Calculated properties

| Compound | Symmetry | System | Theory | Remark | Result |
|---|---|---|---|---|---|
| amorphous InGaZnO4 (a-InGaZnO4) | - | O atom (neighbours Zn at 1.90 Å (which has 3 O), Zn at 2.00 Å (4 O), Zn at 2.01 Å (4 O), In at 2.18 Å (6 O)), pristine structure from quench run 8, 1 eV line broadening, absolute energy scale set by the measured peak of ZnO | r2SCAN with a full core hole | such values missed their lab check; a learned potential made the glass | E_onset (O K-edge, σ = 0.25 Mb) 532.08 eV; O K-edge XAS centroid (528–548 eV) 538.63 eV; O K-edge XANES peak energy (peak 1 of 3) 533.5 eV; O K-edge photoabsorption peak location (no. 2 of 3) 537.0 eV; photon energy at the 3rd of 3 O K-edge absorption maxima 545.8 eV |
| the gas-phase silylation Zn(C2H5)2 + SiH2Cl2 → Zn(SiHCl2)(C2H5) + C2H6 | - | - | CCSD(T)//ωB97X-D3(BJ) | not checked against measurements | ΔH_rxn at 298 K -40.2 kJ/mol |
| surface-bound CH3I on aluminum-terminated θ-CuAl2(001) | - | - | optB88-vdW//rev-vdW-DF2 | the same calculation in rev-vdW-DF2 missed its lab check | adsorption energy (negative values indicate binding) -0.55 eV; formation energy E_f with respect to gaseous CH4, HI and H2 0.08 eV |
| molybdenum at the Σ13 (31-40)[0001] symmetric tilt boundary of hexagonal close-packed Ru | - | optimal segregation site, A = 0.83 nm² per solute atom | r2SCAN | - | distance from the Mo solute to the nearest Ru atom 2.67 Å; Bader charge of solute Mo 0.81 e; Hirshfeld spin moment of the Mo solute 0.00 μB; site volume of the Mo solute from Voronoi tessellation 16.1 Å3 |
| Zr5Sn3Si | P63/mcm | r2SCAN structure | HSE06 | - | mean Fermi velocity v_F 4.48 ×10⁵ m/s |
| interstitial hydrogen near the interfaces of a HfO2/SiO2 bilayer dielectric on Si(001) | - | SiO2 on the top face of Si(001), in the amorphous SiO2 0.2 Å from interface 1, 2-fold Si-coordinated at charge +1, 1-fold at charge -1 | HSE06 | one site in one model | M_tot (spin) for charge state 0 1 μB; d(H–Si), shortest bond of the H atom, q = 0 1.484 Å; partial charge of the hydrogen atom from intrinsic atomic orbitals, charge state 0 -0.11 e; largest local magnetic moment by Hirshfeld analysis, on Si, charge state 0 0.45 μB |
| isolated neutral C–Ag atom pair | - | collision treated classically, repulsive wall only, lowest state found, as a function of relative translational energy | scalar-relativistic CCSD(T) | not checked against measurements | momentum-transport cross section for collisions at 100 eV 2.45 Å²; momentum-transport cross section for collisions at 300 eV 1.47 Å²; momentum-transport cross section for collisions at 1000 eV 0.720 Å²; momentum-transport cross section for collisions at 3000 eV 0.315 Å² |
| a-SiN:H ([H] = 20 at.%, cell composition Si44N62H26) | - | reaction Si-H + H2 → Si-H + H2 of one molecule with one Si-H bond, at one 1.48 Å bond picked as typical, with the attacked Si bonded to 1 H and 3 N, and the leaving H to 1 Si, with the molecule beside it, before it reacts | r2SCAN+rVV10 | the glass is a bond-switching model | distance between the attacked Si and the leaving H 1.48 Å; d(Si–H) between the attacked atom and the attacking atom from the molecule 4.54 Å; H–H separation between the attacking and transferring atoms of the molecule 0.75 Å; distance of the transferred hydrogen atom from the leaving hydrogen atom 3.17 Å |
| isolated neutral Se–I atom pair | - | most stable electronic state found, E = 0 for the dissociated atoms | scalar-relativistic PBE0 | not checked against measurements | interatomic potential at 0.3 Å 10592.5 eV; interatomic potential at 0.35 Å 7208.8 eV; interatomic potential at 0.4 Å 5041.0 eV; interatomic potential at 0.45 Å 3552.2 eV; interatomic potential at 0.5 Å 2585.8 eV; interatomic potential at 0.6 Å 1476.3 eV |
| gaseous RuH2⁺ | - | quartet, rearranged, cation of: ruthenium dihydride | ωB97X-D3(BJ) | - | smallest Ru–H separation 1.803 Å; H–Ru–H valence angle 26 deg |
| GaSb model cluster Ga(OH)2(H2O)-SbH2 at the first transition state of its gallium–antimony bond cleavage by H3PO4 in aqueous medium | - | 3 further explicit waters, etchant at 1 mol/L, a path on which the metal first binds the new group; at this point: Ga-O forms | ωB97M-V/SMD//B3LYP-D4 | - | Ga–Sb(leaving group) Wiberg bond index 1.04; central Ga atomic charge (IAO) 0.94 e; leaving Sb atom charge (IAO) 0.21 e; Wiberg bond index of the forming Ga–O bond 0.17 |
| gas-phase dissociative ionization e⁻ + AlH2(vinyl) → AlH(vinyl) + H⁺ + 2 e⁻ | - | - | PBE0-D3(BJ)//ωB97X-D3(BJ) | not checked against measurements | 0 K thermochemical threshold energy 17.05 eV |
| substitutional C on the Se site in freestanding 2H-MoSe2 monolayer | - | - | HSE06 | a lower bound, as the guest's own compounds aren't counted; not checked against measurements | formation energy of the neutral defect under Mo-rich conditions, with C from graphite 2.30 eV; formation energy of the neutral defect under Se-rich conditions, with C from graphite 3.45 eV |
| zinc-blende GaP | F-43m | V_P defect, charge 0, spin 1/2, about Cs symmetry, nucleus: P with 4 Ga at 2.35 to 2.39 Å, 4.54 Å from the atom with the most spin, mean of 2 alike | r2SCAN on HSE06 geometries | this charge is never the stable one; the isotropic part lacks core polarization | isotropic hfcc a(³¹P) 64.3 MHz; ³¹P anisotropic hyperfine coupling constant b (A∥ = a + 2b) 9.06 MHz |
| cleavage of the CCl3–I bond in gas-phase CCl3I | - | - | ωB97M-V//ωB97X-D3(BJ) | not checked against measurements | bond dissociation energy (BDE) at 0 K 1.56 eV |
| MgO | Fm-3m | C_O defect, charge state -2, free-carrier scattering neglected, defect concentration 1 × 10²⁰ cm⁻³ | PBEsol (partly with r2SCAN force constants) + T-matrix and Boltzmann transport | the same calculation in r2SCAN missed its lab check on dopants that give free carriers; the defect's scattering is probably a little low | 300 K lattice thermal conductivity with phonon MFPs boundary-limited to 20 nm 16.8 W/m·K; 300 K lattice thermal conductivity with phonon MFPs boundary-limited to 100 nm 27.1 W/m·K; 300 K lattice thermal conductivity with phonon MFPs boundary-limited to 1000 nm 36.9 W/m·K |
| an isolated pair of neutral Be and Mg atoms | - | lowest electronic state found | scalar-relativistic r2SCAN | - | relative energy E_rel of the second-lowest vs. the lowest electronic configuration found at 0.7 Å 0.74 eV; relative energy E_rel of the second-lowest vs. the lowest electronic configuration found at 1.2 Å 0.97 eV; relative energy E_rel of the second-lowest vs. the lowest electronic configuration found at 1.3 Å 0.67 eV; relative energy E_rel of the second-lowest vs. the lowest electronic configuration found at 1.4 Å 0.35 eV; relative energy E_rel of the second-lowest vs. the lowest electronic configuration found at 1.5 Å 0.03 eV; relative energy E_rel of the second-lowest vs. the lowest electronic configuration found at 1.6 Å 0.28 eV |
| the gas-phase ion-pair formation e⁻ + MoO2FCl → MoO2Cl⁺ + F⁻ + e⁻ | - | - | B2GP-PLYP-D3(BJ)//ωB97X-D3(BJ) | not checked against measurements | 0 K thermochemical threshold energy 11.35 eV |
| 3C-SiC | F-43m | O_C-O_C complex, most favourable atomic arrangement for each defect charge | HSE06 | not checked against measurements | algebraically smallest eigenvalue of P_ij, the elastic dipole tensor, in the +2 charge state with E_F at the valence-band edge (positive if the crystal expands) -16.9 eV; intermediate principal value of the force dipole tensor (elastic dipole, positive for dilation of the crystal) in the +2 charge state, E_F at the valence band top -5.5 eV; largest principal value of the elastic dipole tensor in charge state +2 with the Fermi level at the VBM (positive for lattice expansion) 27.2 eV |
| otherwise H-saturated Si(110) | - | reaction SbH3(g) → SbH2* + H* (dissociative adsorption) at two bonded surface atoms (bare Si and bare Si), lateral cell area of 1.25 nm² | transition-state theory on HSE06-D3(BJ)//r2SCAN+rVV10 with a CCSD(T) cluster correction | r2SCAN+rVV10 missed its lab check on barriers | log10[k(800 °C)/s⁻¹], starting from the adsorbed state 11.3; log10[k(1000 °C)/s⁻¹], starting from the adsorbed state 11.4 |
| N-doped tetragonal (P42/nmc) ZrO2 with N on 6.25% of anion sites and charge-compensating O vacancies on 3.12% of O sites | - | variable-cell relaxation to zero stress, Zr32O58N4 supercell | r2SCAN+rVV10 | not checked against measurements | pseudocubic lattice parameter, shortest axis 5.082 Å; intermediate pseudocubic lattice parameter 5.094 Å; maximum pseudocubic lattice parameter 5.161 Å |
| wurtzite AlN | - | O_N defect, charge +1, atom: Al with 3 N at 1.86 to 1.87 Å and 1 O at 1.95 Å, 2.0 Å from the defect | r2SCAN | - | Al Bader charge q (ground state) 2.41 e; defect-induced change in the Bader charge on aluminum 0.01 e |
| bilayer HfS2 in antiparallel alignment as it slides from the AbC AcB to the AbC BaC configuration | - | biaxially strained by +4%, stacking written from the bottom layer up, anion sites capitalized | r2SCAN+rVV10 | this method missed its lab check | shear domain-wall width w from the Frenkel-Kontorova (FK) model 4.70 nm |
| (010) surface of ferroelectric orthorhombic Hf0.5Zr0.5O2 (Pca2_1) | - | polar axis c, with water at a chemical potential of -1.0 eV from a free molecule's energy at 0 K, lowest termination found | r2SCAN+rVV10 | not checked against measurements | water coverage 7.5 H2O per nm² |